Simulation summary

a ferroelectric o-phase (Pca21) ZrO₂ (001) layer between two grounded Ti-terminated TiN (111) contacts (8 cation planes thick, rock-salt TiN strained to fit the film, abrupt single-domain model, polarization counted from cubic fluorite, with 1 O removed for each outermost cation at its top interface, polarized away from the top interface, planes counted from the interface that the polarization points away from) was studied in r2SCAN+rVV10 (remark: not checked against measurements), where its out-of-plane polar cation-anion offset in cation plane 2 equals 0.19 Å, its out-of-plane polar cation-anion offset in cation plane 3 equals 0.23 Å, its out-of-plane polar cation-anion offset in cation plane 4 equals 0.23 Å, its out-of-plane polar cation-anion offset in cation plane 5 equals 0.23 Å, its out-of-plane polar cation-anion offset in cation plane 6 equals 0.23 Å and its out-of-plane polar cation-anion offset in cation plane 7 equals 0.22 Å.

Within r2SCAN+rVV10, a ferroelectric o-phase (Pca21) Hf₀.₅Zr₀.₅O₂ (001) layer between two grounded Mo (110) contacts (8 cation planes thick, ordered alloy, bcc Mo strained to fit the film, abrupt single-domain model, polarization counted from cubic fluorite, with Sr in place of all the outermost cations and 1 O removed for each outermost cation at its top interface, polarized away from the top interface, planes counted from the interface that the polarization points away from) (remark: not checked against measurements) is found to have an out-of-plane polar cation-anion offset in cation plane 2 of 0.68 Å, an out-of-plane polar cation-anion offset in cation plane 3 of 0.25 Å, an out-of-plane polar cation-anion offset in cation plane 4 of 0.26 Å, an out-of-plane polar cation-anion offset in cation plane 5 of 0.26 Å, an out-of-plane polar cation-anion offset in cation plane 6 of 0.26 Å and an out-of-plane polar cation-anion offset in cation plane 7 of 0.25 Å.

Within r2SCAN+rVV10, a metal-ferroelectric-metal stack of (111)-oriented Pca2_1 Hf₀.₅Zr₀.₅O₂ and Rh(111) electrodes at zero bias (6 cation planes thick, ordered alloy, fcc Rh strained to fit the film, abrupt single-domain model, polarization counted from cubic fluorite, with 1/2 O removed for each outermost cation at its top interface, polarized away from the top interface, planes counted from the interface that the polarization points away from) (remark: not checked against measurements) is found to have an out-of-plane polar cation-anion offset in cation plane 2 of 0.18 Å, an out-of-plane polar cation-anion offset in cation plane 3 of 0.19 Å, an out-of-plane polar cation-anion offset in cation plane 4 of 0.19 Å, an out-of-plane polar cation-anion offset in cation plane 5 of 0.18 Å and an out-of-plane polar cation-anion offset in cation plane 6 of 0.24 Å.

Within r2SCAN+rVV10, a shorted MFM stack of RuAl(110)/o-ZrO₂(001) (Pca21)/RuAl(110) (8 cation planes thick, CsCl-type RuAl strained to fit the film, abrupt single-domain model, polarization counted from cubic fluorite, polarized from bottom to top, with one O moved from the film's outermost layer into the electrode at the top interface, one per 80 Å², neutral cell, planes counted from the interface that the polarization points away from) (remark: not checked against measurements) is found to have an out-of-plane polar cation-anion offset in cation plane 2 of 0.29 Å, an out-of-plane polar cation-anion offset in cation plane 3 of 0.30 Å, an out-of-plane polar cation-anion offset in cation plane 4 of 0.30 Å, an out-of-plane polar cation-anion offset in cation plane 5 of 0.30 Å, an out-of-plane polar cation-anion offset in cation plane 6 of 0.30 Å and an out-of-plane polar cation-anion offset in cation plane 7 of 0.31 Å.

a shorted capacitor of polar (Pca21) Hf0.5Zr0.5O2 (001) between TaC(001) electrodes (8 cation planes thick, ordered alloy, rock-salt TaC strained to fit the film, abrupt single-domain model, polarization counted from cubic fluorite, planes counted from the interface that the polarization points away from) was studied in r2SCAN+rVV10 (remark: not checked against measurements; the electrode is strained by up to 5.3%), where its out-of-plane polar cation-anion offset in cation plane 2 equals 0.30 Å, its out-of-plane polar cation-anion offset in cation plane 3 equals 0.21 Å, its out-of-plane polar cation-anion offset in cation plane 4 equals 0.22 Å, its out-of-plane polar cation-anion offset in cation plane 5 equals 0.23 Å, its out-of-plane polar cation-anion offset in cation plane 6 equals 0.22 Å and its out-of-plane polar cation-anion offset in cation plane 7 equals 0.22 Å.

Within r2SCAN+rVV10, a ferroelectric o-phase (Pca21) Hf₀.₅Zr₀.₅O₂ (001) layer between two grounded Ti-terminated TiN (111) contacts (8 cation planes thick, ordered alloy, rock-salt TiN strained to fit the film, abrupt single-domain model, polarization counted from cubic fluorite, polarized from bottom to top, with one O vacancy between cation planes 2 and 3 from the bottom, on a site that is fourfold in the bulk, one per 79 Å², neutral cell, planes counted from the interface that the polarization points away from) (remark: not checked against measurements; the film became distorted at an interface) is found to have an out-of-plane polar cation-anion offset in cation plane 2 of 0.25 Å, an out-of-plane polar cation-anion offset in cation plane 3 of 0.26 Å, an out-of-plane polar cation-anion offset in cation plane 4 of 0.26 Å, an out-of-plane polar cation-anion offset in cation plane 5 of 0.26 Å, an out-of-plane polar cation-anion offset in cation plane 6 of 0.26 Å and an out-of-plane polar cation-anion offset in cation plane 7 of 0.18 Å.